Simulation summary

We ran HSE06 hybrid DFT on Al2GaScN4 (space group P3m1, No. 156) (under uniaxial strain of +0.5% in the [0001] direction) and found that its theoretical band gap Eg is 4.1 eV.